First-principles data

hexagonal germanium dioxide, Hf_{Ge}-N_{O} pair, lowest formation energy configuration for each q by r2SCAN meta-GGA (remark: the pair may not be bound; not checked against measurements) → transition level above valence band (+1/0) 1.31 eV, pressure coefficient of the transition level's height above the valence band (+1/0) 40 meV/GPa, pressure coefficient of the transition level's depth below the conduction band (+1/0) 2 meV/GPa
reaction HfI4* + Si* → HfI3* + SiI* on Si-terminated HfSi(210) (axes b < c < a) by r2SCAN+rVV10//rev-vdW-DF2 (remark: the same calculation in rev-vdW-DF2 missed its lab check) → activation barrier from the separately adsorbed reactants 0.64 eV
4H-silicon carbide, Tc_{Si} center, 4H polytype, charge +1, spin 1, on the quasi-cubic site of Si, about C3v symmetry, nucleus: C with 4 Si at 1.89 to 1.92 Å, 3.08 Å from the atom with the most spin by DD-PBE0 on HSE06 geometries → isotropic ¹³C hyperfine coupling a -0.86 MHz, axial ¹³C hyperfine coupling b (A∥ = a + 2b) 0.60 MHz, net spin on the atom (in its Voronoi cell) -0.004 electrons
wurtzite ZnO(0001) capacitor with short-circuited Mo(110) electrodes, single domain, 8 cation planes thick, bcc Mo strained to the film's lattice by PBEsol on r2SCAN+rVV10 geometries (remark: the same calculation in HSE06 missed its lab check; an interface reacted; carriers spilled into the film in r2SCAN+rVV10, so barriers and fields reflect a pinned band edge, not the interface) → electron barrier (interface that the polarization points away from) -0.78 eV, electron barrier (interface that the polarization points toward) -0.74 eV, hole barrier (interface that the polarization points away from) 1.49 eV, hole barrier (interface that the polarization points toward) 1.45 eV
N_O point defect close to the interface of amorphous SiO2 on amorphous InGaZnO4, a-InGaZnO4 side, 3.0 Å from interface 1, local coordination 1 Ga + 1 In + 2 Zn by HSE06 hybrid DFT (remark: one site in one model; a metastable level; the glass itself may hold the carrier; includes a wider rearrangement of the stack; not converged with the cell's size; its depth differs with its charge; this method missed its lab check) → transition level above valence band of amorphous InGaZnO4 (+1/0) 2.53 eV, transition level below conduction band of amorphous InGaZnO4 (+1/0) 0.09 eV, transition level above valence band of amorphous SiO2 (+1/0) 2.90 eV, transition level below conduction band of amorphous SiO2 (+1/0) 4.57 eV
epitaxial Al0.25Ga0.75N on GaN(0001) with no misfit strain relaxation, Ga atom (bonded to 3 N at 1.94 Å; 2.0 Å from the defect's centre; 6.1 Å into the Al0.25Ga0.75N from the interface at the N face (000-1) of GaN) at an N vacancy (charge +1; 6.1 Å into the Al0.25Ga0.75N from the interface at the Ga face (0001) of GaN) in a stack by PBEsol ΔSCF on HSE06 geometries (remark: atoms' shifts narrowly missed their lab check; one small model of the interface; the alloy is an ordered stand-in; includes this model's interface dipole) → core-level Ga 2p binding-energy shift (relative to the mean line inside the GaN without the defect) 0.56 eV, initial-state part of the Ga 2p shift (relative to the mean line inside the GaN without the defect) 0.93 eV, final-state (screening) part of the Ga 2p shift (relative to the mean line inside the GaN without the defect) -0.37 eV
Ta (space group Im-3m), Br migration by the interstitial mechanism, under 1 bar of Br2, as if the solution stayed dilute and no compound formed by RPBE + harmonic transition-state theory on rescaled r2SCAN geometries and vibrations (remark: not checked against measurements) → log10 of the permeability in atoms/(m s) (100 °C) -49.1, log10 of the permeability in atoms/(m s) (400 °C) -19.6, log10 of the permeability in atoms/(m s) (800 °C) -5.9
unsupported (0001) film of hexagonal (P-3m1) La2O3, 6 cation layers thick, indexed on a 3.9 × 3.9 × 6.1 Å cell, 2×2 cell, bare, 1 Lu for La per 53 Å² cell, dopants in the middle layers by one-shot HSE06 on r2SCAN+rVV10 orbitals and geometries (remark: not checked against measurements) → solution energy (taking up bixbyite Lu2O3 and giving off hexagonal La2O3) 0.791 eV per Lu
gas-phase ligand-exchange reaction W(CH3)6 + SiH3N(CH3)2 → W(N(CH3)2)(CH3)5 + SiH3CH3 by ωB97M-V//ωB97X-D3(BJ) (ωB97X-V for some structures) (remark: not checked against measurements) → reaction enthalpy at 298 K -66.1 kJ/mol, Gibbs energy of reaction at 100 °C and 1 bar -58.2 kJ/mol, Gibbs energy of reaction at 200 °C and 1 bar -55.9 kJ/mol, Gibbs energy of reaction at 300 °C and 1 bar -53.5 kJ/mol, Gibbs energy of reaction at 400 °C and 1 bar -51.2 kJ/mol
Al(CH3)2Cl* decomposition to Al(CH3)2* + Cl* over Al/Ni-terminated NiAl(110) with 22.4 atoms/nm² of predeposited nickel, slab area 0.94 × 10⁻¹⁴ cm² per cell by optB88-vdW//rev-vdW-DF2 (remark: the same calculation in rev-vdW-DF2 missed its lab check on clean surfaces' barriers; the surface itself rearranges; the program warned about an electronic state; the layer rearranges into a higher form than its reference, and a lower one may exist) → activation barrier from the adsorbed reactant 0.49 eV
a shorted capacitor of polar (Pca21) Hf0.5Zr0.5O2 (111) between Pt(111) electrodes, 6 cation planes thick, ordered alloy, fcc Pt strained to fit the film, abrupt single-domain model, polarization counted from cubic fluorite, with W in place of all the outermost cations and 1 O added for each outermost cation at its top interface, at the bottom electrode by TASK on r2SCAN+rVV10 geometries (remark: the same calculation in r2SCAN+rVV10 missed its lab check; an electrode reconstructed; sensitive to spin; includes any change in the interface's bonding) → change in the electron barrier on polarization switching (pointing away from the electrode minus toward it) -0.04 eV
MgZnO2 (Pmc21) with Mo on 6.25% of the Mg sites (1.3×10²¹ cm⁻³), ordered alloy, periodic array of neutral dopants, at the undoped r2SCAN lattice, site symmetry 1, no spin-orbit coupling by r2SCAN meta-GGA (remark: the same calculation in HSE06 missed its lab check; another form is close in energy, and other methods may prefer it) → calculated change in the band gap on doping (between the host-like band edges) -0.070 eV
hydroxylated (001) surface of anatase TiO2, bearing 4.7 terminal OH groups per square nanometre, reaction O-H* + Si2Cl6 → O-Si(SiCl3)Cl2* + HCl (first ligand exchange; SiCl3 = trichlorosilyl), slab model with a 1.28 nm² lateral cell by ωB97M-V//r2SCAN+rVV10 (remark: not checked against measurements; other bonds change too) → reaction energy (from the separated reactants to the separated products) -0.12 eV, reaction energy (from the separated reactants to the adsorbed products, before desorption) -0.19 eV, desorption energy of the gaseous product 0.07 eV
carbon (space group #227), Ge_{C}-C_{i} pair, charge -1, spin 1/2, about Cs symmetry, nucleus: C with 4 C at 1.44 to 1.58 Å, 2.22 Å from the atom with the most spin, mean of 2 alike by DD-PBE0 on HSE06 geometries → isotropic ¹³C hyperfine coupling a 67.6 MHz, axial ¹³C hyperfine coupling b (A∥ = a + 2b) 5.33 MHz, net spin on the atom (in its Voronoi cell) 0.040 electrons
gaseous Cr(CO)4(PMe3), name: tetracarbonyl(trimethylphosphine)chromium by PBE0-D3(BJ)//ωB97X-D3(BJ) (remark: not checked against measurements; the double hybrid and the other functionals disagree; a ground state's spin is unsure) → adiabatic ionization energy 6.84 eV
amorphous In-Ga mixed oxide with a molar In-to-Ga ratio of 1:2, O atom (neighbours Ga at 1.84 Å (which has 4 O), Ga at 1.90 Å (4 O), Ga at 1.93 Å (4 O); 3.87 Å from the defect) at an O vacancy (charge +2; the missing O was bonded to 2 In and 1 Ga; nearest metals Ga at 2.2 Å, In at 2.5 Å, Ga at 2.5 Å, In at 2.9 Å and In at 3.5 Å), broadening of 1 eV, energy axis shifted so the ZnO peak matches experiment by r2SCAN with half a core hole (remark: such values missed their lab check; a learned potential made the glass) → onset of the O K-edge absorption (where the cross-section reaches 0.25 Mb) 533.27 eV, centroid of the O K-edge absorption (over 528 to 548 eV) 539.28 eV, peak energy of the O K-edge absorption (1st of 4 peaks) 535.1 eV, peak energy of the O K-edge absorption (2nd of 4 peaks) 537.4 eV, peak energy of the O K-edge absorption (3rd of 4 peaks) 538.9 eV, peak energy of the O K-edge absorption (4th of 4 peaks) 540.9 eV
alpha-quartz SiO2 (space group P3221), interstitial Ir, charge 0, spin 1/2, about C1 symmetry, nucleus: O with 2 Si at 1.61 to 1.62 Å, 3.37 Å from the atom with the most spin by DD-PBE0 on HSE06 geometries → isotropic ¹⁷O hyperfine coupling a -2.99 MHz, axial ¹⁷O hyperfine coupling b (A∥ = a + 2b) -1.22 MHz, quadrupole coupling eQVzz/h of ¹⁷O -5.57 MHz, net spin on the atom (in its Voronoi cell) 0.011 electrons
an adatom of Ti on free-standing monolayer WSe2 (2H) under 2% biaxial tension by rev-vdW-DF2 → most stable charge with Fermi level in mid gap 0.00 e
corundum (alumina), Cu_{i} center, q = +2, S = 1/2, n_def = 1 × 10²⁰ cm⁻³, no scattering by free electrons or holes by r2SCAN + T-matrix and Boltzmann transport (remark: this method missed its lab check on dopants that give free carriers; the defect's scattering is probably a little low; leaves out scattering by the defect's spin or reorientation) → mean phonon-defect scattering rate (2 THz) 36 ns⁻¹, mean phonon-defect scattering rate (3 THz) 350 ns⁻¹, mean phonon-defect scattering rate (4 THz) 210 ns⁻¹, mean phonon-defect scattering rate (6 THz) 220 ns⁻¹, mean phonon-defect scattering rate (8 THz) 200 ns⁻¹, mean phonon-defect scattering rate (12 THz) 190 ns⁻¹
O3 on fluorinated m-ZrO2(001) (7.5 bridging F/nm²), molecular adsorption, coverage 0.93 nm⁻² by r2SCAN+rVV10 → net Bader charge on the adsorbate -0.06 e, vacuum level shift on adsorption -0.36 eV
reaction CO* → C* + O* on Al-terminated RuAl(100) precovered with 11.2 CO per nm², slab area 1.07 × 10⁻¹⁴ cm² per cell by optB88-vdW//rev-vdW-DF2 (remark: the same calculation in rev-vdW-DF2 missed its lab check on clean surfaces' barriers; an adsorbed state may be short-lived; the layer rearranges into a higher form than its reference, and a lower one may exist; the surface itself rearranges) → reverse activation barrier from the separately adsorbed products 1.56 eV
polar Pca2₁ Hf0.5Zr0.5O2 containing Zn on 3.12% of cation sites together with compensating O-site vacancies on 1.56% of O sites, coherent with the (111) plane of the polar phase at 0% biaxial strain, in its own most stable orientation, one SQS supercell (Zr16Hf15ZnO63) by r2SCAN meta-GGA (remark: not checked against measurements) → energy relative to the polar Pca21 film 0.0 meV per formula unit
boron nitride (space group #194), layered hexagonal phase, uniaxial tensile stress along [2-1-10], transverse stresses relaxed by r2SCAN+rVV10 → distance between the B-N neighbours that the load stretches most (at 12.5% tensile strain) 1.562 Å, distance between the B-N neighbours that the load stretches most (at 15% tensile strain) 1.589 Å, distance between the B-N neighbours that the load stretches most (at 17.5% tensile strain) 1.617 Å, distance between the B-N neighbours that the load stretches most (at 18.8% tensile strain) 1.631 Å, distance between the B-N neighbours that the load stretches most (at 20% tensile strain) 1.645 Å, distance between the B-N neighbours that the load stretches most (at 22.5% tensile strain) 1.674 Å
Ir (space group Fm-3m), O-S pair (O off-centre on a vacant Ir site and S off-centre on a vacant Ir site), 108-site supercell, 2.73 Å apart, on lattice sites 2.72 Å apart, sharing no host neighbours, O beside 3 Ir, S beside 3 Ir by RPBE on rescaled r2SCAN geometries (remark: the same calculation in r2SCAN missed its lab check on indium's pairs in Cu and Ag; may include binding to the vacancies beside the guests) → binding energy (positive if they attract) 0.756 eV
m-HfO2(-111) fluorinated to 18.3 F per nm², reaction Hf* + F* + SiH4(g) → HfH* + SiH3F(g) at a top Hf atom (originally bonded to 6 F; already out on the surface, 6.3 Å from its lattice site), rebuilt surface, 1.31 nm² simulation cell by ωB97M-V//r2SCAN+rVV10 (remark: not checked against measurements; the surface has many rebuilt forms, and lower ones may exist; the surface is metastable, as it has a lower form) → reaction energy of the ligand's uptake 1.20 eV
H-occupied O vacancy in amorphous In-Y oxide with In:Y = 5:1 by HISS (remark: a learned potential made the glass; not checked against measurements; leaves out levels buried in the valence band; some of its traps are shallow in r2SCAN, and may ionise in a larger cell) → standard deviation over sites of the filled Kohn-Sham defect level (charge -1) 0.34 eV
the reaction MoBr4* → MoBr3* + Br* on Si-terminated tetragonal MoSi2(112) precovered with 16.9 Si per nm², 1.24 nm² cell by RPBE//rev-vdW-DF2 (remark: the surface itself rearranges; the layer rearranges into a lower form than its reference; an adsorbed state may be short-lived; the layer has a lower arrangement that the search missed; the saddle has no imaginary mode on a rigid slab; counts from the reactant's rearranged layer) → activation barrier from the adsorbed reactant 0.03 eV
surface reaction (CH3)3CNH2(ad) → CH3C(CH2)(CH3)NH2(ad) + H(ad) on ethylbenzene-modified Mo(110) (1.7 molecules nm⁻²), 1.75 nm² cell, PhEt: ethylbenzene by harmonic transition-state theory on rev-vdW-DF2 (remark: this method missed its lab check on clean surfaces' barriers; the layer rearranges into a higher form than its reference, and a lower one may exist; the search may have missed a lower arrangement of the layer; any barrier to entering the layer is left out; may be too fast, as any rise to the separated fragments isn't counted) → log10 of the reaction probability per collision from the gas (300 °C, if the layer doesn't block it) -1.9
Cr diffusion along the coincidence interface of Cu(111) with β-Si3N4(0001), matched at 9:1 surface cells, rotated by 0°, Si3N4 strained by -0.3% and -0.3% by RPBE (remark: the same calculation in r2SCAN missed its lab check; an idealized interface) → migration barrier of the pair of substitutional Cr and a vacancy on Cu sites (along [-101]) 1.02 eV, migration barrier of the pair of substitutional Cr and a vacancy on Cu sites (along [1-21]) 1.02 eV, migration barrier of the Cr interstitial or interstitialcy (along [-101]) 1.47 eV, migration barrier of the Cr interstitial or interstitialcy (along [1-21]) 1.47 eV
amorphous In-Ga-Zn oxide (In:Ga:Zn = 5:1:6), O atom (of a hydroxyl; neighbours Zn at 1.94 Å (which has 4 O), In at 2.14 Å (5 O); H at 0.976 Å; 0.98 Å from the defect) at interstitial H (charge -1; as a hydroxyl; nearest metals Zn at 2.3 Å, In at 2.5 Å, Ga at 2.8 Å, In at 3.0 Å and Zn at 3.2 Å) by r2SCAN ΔSCF (remark: a learned potential made the glass; it may ionize in a larger cell; metals trap two of the electrons, and in HSE06 such forms are almost never as stable as charge +1; includes a lasting rearrangement of the glass; without the cell's charged background, about 0.2 eV higher per unit of positive charge) → core-level O 1s binding-energy shift (relative to its element's mean in the defect-free film) 1.31 eV
bare GaAs(110), C atom (bonded to 2 F and C, and to As of the surface) of intact adsorbed hexafluorobutadiene, coverage 0.74 per nm² by HSE06 ΔSCF on r2SCAN+rVV10 geometries (remark: its lab check passed, but had no case like this) → core-level C 1s binding energy (from the vacuum level of the adsorbate-free surface, calibrated to one measured line) 294.23 eV
zinc-blende GeSi (space group F-43m), Cd on Si's site, ordered model, charge -2, no free-carrier scattering, 1e20 defects/cm³ by PBEsol (partly with r2SCAN force constants) + T-matrix and Boltzmann transport (remark: the same calculation in r2SCAN missed its lab check on dopants that give free carriers; the real, disordered material conducts heat much less well) → lattice thermal conductivity at 200 K 52.6 W/(m K), lattice thermal conductivity at 400 K 30.6 W/(m K), lattice thermal conductivity at 600 K 22.7 W/(m K)